Computed values

Within DFT-r2SCAN, Al on B's site at the coherent twin boundary on (111) in BN (F-43m) (a rotation twin, charge 0) is found to have a net atomic charge of Al from Bader analysis, site nearest the fault plane of 2.51 e, a nearest-neighbor distance of Al on the site nearest the fault plane of 1.752 Å, an aluminum Bader net charge away from the fault (bulk-like site) of 2.51 e, an Al nearest-neighbour distance far from the fault plane of 1.748 Å and a defect relaxation volume away from the fault, in the bulk-like region of 8.3 Å³.

Within ωB97M-V//r2SCAN+rVV10, the reaction [C6H5N]H* + HfCl4 → [C6H5N]HfCl3* + HCl at a full inhibitor layer of aniline (bound by aniline + OH* → C6H6N* + H2O; 2.3 per nm²), less one molecule per cell, on hydroxylated m-ZrO₂(-111) with 4.5 × 10¹⁴ bridging OH/cm² (simulation cell cross-section 1.33 nm²) (remark: not checked against measurements; a higher saddle may lie on the way; from a constrained structure, not a true saddle) is found to have an E_TS − E(separated reactants) of -1.45 eV and an activation energy E_a referenced to the adsorbed state of 1.74 eV.

A freestanding 0.61 nm (100) film of scandium trialuminide (Pm-3m, no. 221) (3-atomic-layer slab, Al termination on both surfaces, ordered H overlayer adsorbed on the upper one at a coverage of 6 atoms/nm², 300 K, current ∥ [011]) was studied in PBEsol on rescaled r2SCAN geometries (remark: not checked against measurements), where its conductance per unit width in the ballistic limit (Fermi energy shifted by -0.2 eV) equals 5.53 G₀/nm, its conductance per unit width in the ballistic limit (Fermi energy shifted by -0.1 eV) equals 5.46 G₀/nm, its conductance per unit width in the ballistic limit (Fermi energy shifted by +0.1 eV) equals 5.33 G₀/nm and its conductance per unit width in the ballistic limit (Fermi energy shifted by +0.2 eV) equals 4.81 G₀/nm.

Within LDA on r2SCAN+rVV10 geometries, a metal–ferroelectric–metal stack (Pca2_1 Hf₀.₅Zr₀.₅O₂ (001) film, TaN (001) electrodes, short-circuited) (cation-ordered monodomain film of 8 cation layers, rocksalt TaN electrodes strained to the film lattice, sharp interfaces, P relative to cubic fluorite) (remark: the same calculation in r2SCAN+rVV10 missed its lab check; the electrode is strained by up to 6.9%; includes any change in the interface's bonding) is found to have a ΔΦ_B for electrons (P away from electrode − P toward electrode) of 0.28 eV.

Within PBE0-D3(BJ), the gas-phase reaction Y(nacnac)3 → Y(nacnac)2 + nacnac (nacnac: N,N'-dimethyl-2,4-pentanediiminato) is found to have a shortest Y–N bond distance to the departing ligand in the reactant of 2.364 Å, a longest Y-N bond length to the leaving ligand in the reactant of 2.387 Å, a total Mayer-Wiberg bond order to the leaving ligand of 0.84, a sum of Bader atomic charges over the leaving ligand in the reactant of -0.75 e and a vertical electronic dissociation energy (unrelaxed fragments) of 536 kJ/mol.

gaseous Hf(NHSiH2NHSiH2(cyclo[CHCHCHCHCH]))Cl3 was studied in ωB97X-D3(BJ), where its permanent dipole moment equals 5.83 D.

perovskite BaTiO3 with 5 Zr for Ti in 8 formula units (one quasi-random cell, stress-free, space group Amm2) was studied in DD-PBE0 on r2SCAN+rVV10 geometries (remark: not checked against measurements; functionals give different space groups), where its calculated bandgap equals 4.45 eV.

An O atom (bonded to 2 In, 1 Ga and 1 Zn; 3.94 Å from the defect) at an O vacancy holding two H (charge +2; as one H on metal and a hydroxyl; the missing O was bonded to 2 In and 1 Zn; nearest metals In at 2.1 Å, In at 2.1 Å, Zn at 2.6 Å, Zn at 3.6 Å and Zn at 3.6 Å) in amorphous InGaZnO4 of low density (5.53 g/cm³) was studied in DFT-r2SCAN (remark: not checked against measurements; a learned potential made the glass; without the cell's charged background, about 0.2 eV higher per unit of positive charge; with the core hole its sign may differ), where its initial-state O 1s core-level binding energy shift relative to the O average in the defect-free film equals 0.32 eV and its O 1s binding energy shift in the initial-state approximation, relative to the same atom without the defect equals 0.28 eV.

the gas-phase dissociative electron attachment e⁻ + BBr3(NCMe) → BBr3⁻ + MeCN (NCMe: acetonitrile) was studied in CCSD(T)//ωB97X-D3(BJ) (remark: not checked against measurements), where its minimum energy thermochemically required for the reaction at 0 K equals -0.46 eV.

Within DFT-PBEsol, In_4/α-cristobalite SiO₂(101), F coverage 4.9 per nm² (lowest-energy geometry found, no chemical reaction with the support) (remark: the same calculation in r2SCAN+rVV10 missed its lab check; rests on an intact structure that is metastable against reacting with the surface) is found to have a detachment energy of one atom to an isolated adatom of 2.06 eV.

Within transition-state theory on optB88-vdW//r2SCAN+rVV10, H2 adsorbed on β-Si3N4(0001) with 6.0 OH and 6.0 NH per nm², carrying the product of O-H* + MoF6 → O-MoF5* + HF (1.50 nm² supercell, gas pressure 10 Pa) (remark: not checked against measurements; the slab has a lower form) is found to have a log10 of the equilibrium fractional coverage by the intact molecule at 250 °C, ignoring reactions of -7.6.

YCu₄In (F-43m, no. 216) (r2SCAN-relaxed structure) was studied in r2SCAN + Boltzmann transport with a constant mean free path (remark: this method missed its lab check; its Fermi surface is small, so slight doping could change this greatly; the bands' parts of the mean Hall coefficient nearly cancel, so unequal scattering could change even its sign), where its ordinary R_H at 295 K (low-field limit, negative if electron-like) equals -0.515 ×10⁻¹⁰ m³/C.

Within DFT (LDA), antipolar orthorhombic (Pbca) ZrO2 with uncompensated vacancies on 3.12% of the O sites (stress-free, Zr32O62 cell) (remark: not checked against measurements) is found to have an energy difference from the polar Pca2_1 phase, E − E(Pca2_1) of -15.9 meV per formula unit.

Within r2SCAN+rVV10, the reaction HCOOH → O2CH* + H* (by O-H scission) on a-Al₂O₃ (7.2 OH/nm²) (simulation cell cross-section 1.11 nm²) (remark: this method missed its lab check on barriers; includes a surface proton's move; one patch of a glass that a learned potential made; the slab has a lower form) is found to have an activation energy E_a referenced to the adsorbed state of 0.19 eV.

Within rev-vdW-DF2, CN-covered Al-terminated Al₃Ti(110) (cell cross-section 1.4 nm^2) (remark: the surface itself rearranges; may be far too high, as forms that rebuild the surface were set aside) is found to have a φ (coverage 7.1 nm⁻²) of 4.82 eV, a φ (coverage 8.6 nm⁻²) of 5.44 eV and a mean atoms-in-molecules (Bader) net charge per adsorbate at 8.6 per square nanometre of -1.98 e.

Within DFT-r2SCAN, Cl substituting for Ni at the coincidence interface of NiAl(110) with bcc Ta(110) (area per solute 0.70 nm², surface cell ratio 2:3, relative rotation 0°, residual Ta strain 0.1% / 0.1%) (remark: this method missed its lab check; an idealized interface, with no sites tried inside the Ta; the conductor would break within itself first) is found to have a Rice-Wang change in work of separation per solute atom, solute on the Ta fracture surface (negative if embrittling) of -4.36 eV and a change in the Griffith work of interfacial separation due to the solute (solute on the Ta fracture surface) of -1.00 J/m².

Within scalar-relativistic r2SCAN, an isolated system of one neutral arsenic atom and one neutral silver atom (lowest-energy electronic state found) is found to have a HOMO energy at 1.4 Å of -5.56 eV, a HOMO energy at 1.5 Å of -5.65 eV, a HOMO energy at 1.6 Å of -5.62 eV, a HOMO energy at 1.8 Å of -5.56 eV, a HOMO energy at 2 Å of -5.55 eV and a HOMO energy at 2.2 Å of -5.57 eV.

an isolated pair of neutral Co and Tc atoms (lowest electronic state found, positive if the Tc end is positive) was studied in scalar-relativistic r2SCAN, where its electric dipole moment at an internuclear distance of 2 Å equals 0.65 D.

Within DFT-r2SCAN, the perfect 60° dislocation in SiC (F-43m) (Burgers vector 1/2⟨110⟩, line along ⟨110⟩, glide plane (111), core structure: Si core: glide set, with a 5/7 ring and its core atoms paired along the line; C core: glide set, with a 5/7 ring and a single period, dipole array with cores 15 Å apart) (remark: not checked against measurements) is found to have an E_c at r_0 = b, C/Si core average of 0.916 eV/Å, a mean line energy of the C and Si cores, including core and elastic contributions of 2.444 eV/Å, an elastic energy prefactor Kb²/(4π) of the dislocation line of 1.076 eV/Å and a mean dislocation formation volume per unit length for the C and Si cores of 1.8 Å³/Å.

Within DFT-HSE06, a vacancy of Sn in rutile SnO2 (P42/mnm) (charge -2, spin 1, about Ci symmetry, nucleus: Sn with 6 O at 1.97 to 2.11 Å, 3.41 Å from the atom with the most spin, mean of 2 alike) (remark: this charge is never the stable one; the isotropic part lacks core polarization) is found to have a smallest-magnitude principal value of the ¹¹⁹Sn hyperfine tensor of 6.81 MHz, an A(¹¹⁹Sn) principal value (middle in magnitude) of 8.31 MHz and an A(¹¹⁹Sn) principal value (largest in magnitude) of 8.81 MHz.

Ta_Al–V_Al defect complex in tantalum trialuminide (I4/mmm, no. 139) (Strukturbericht D0_22) was studied in RPBE + transition-state theory with r2SCAN vibrations (remark: the same calculation in r2SCAN missed its lab check on diffusion in compounds), where its base-10 logarithm of the c-axis defect diffusivity in cm²/s at 300 °C equals -16.7.

Within harmonic transition-state theory on r2SCAN+rVV10//rev-vdW-DF2, the reaction Ni(Me-amd)* → Ni(CH3NC(CH2)NCH3)* + H* on Si-terminated NiSi2(111) (Me-amd: N,N'-dimethylacetamidinate) (remark: the same calculation in rev-vdW-DF2 missed its lab check on barriers) is found to have a log10 of the forward rate constant in s⁻¹ at 200 °C of -2.9, a log10 of the forward rate constant in s⁻¹ at 300 °C of -0.4, a log10 of the forward rate constant in s⁻¹ at 400 °C of 1.5 and a 300 °C reverse rate constant per site at unit coverages, log10(k/s⁻¹) of 7.4.

Ir replacing Ru at the coherent twin interface with (10-11) twin plane in ruthenium (P6₃/mmc, no. 194) was studied in RPBE on r2SCAN geometries (remark: not checked against measurements), where its E_seg at the tighter in-plane site of the fault, negative for binding equals -0.005 eV and its ΔE_seg (most favorable site near the fault, negative = segregation favored) equals -0.003 eV.

Cl adatom on Rh(211) already carrying 5.6 CO species/nm² (cell cross-section 1.07 nm^2) was studied in optB88-vdW//rev-vdW-DF2 (remark: the same calculation in rev-vdW-DF2 missed its lab check on clean surfaces), where its adsorption energy (negative values indicate binding) equals -3.34 eV and its change in E_ads with respect to the pristine surface (positive = less strongly bound) equals 0.49 eV.